DFT results

Compound	System	Functional	Remark	CBM depth below vacuum [eV]
MgPb2O3	nanosheet, on the lattice of MgSn2O3	PBE+D3(BJ)	-	1.98
MoS2	sheet	HSE06	-	3.89
HgGeSe2	nanosheet	PBE	doubtful	5.32
GeBi2Se2Te2	nanosheet	r2SCAN	doubtful	4.44